DFT results

r2SCAN meta-GGA run on Nb in the Ni matrix (T = 900 K) finished: Gibbs free energy of grain boundary segregation = -0.601 eV, ΔE_seg (deepest site) = -0.719 eV, volume increase per atom of solute in solid solution = 6.88 Å^3
r2SCAN meta-GGA run on N in Cu at 900 K finished: Gibbs free energy of grain boundary segregation = -0.569 eV, ΔE_seg (deepest site) = -0.872 eV, volume increase per atom of solute in solid solution = 9.88 Å^3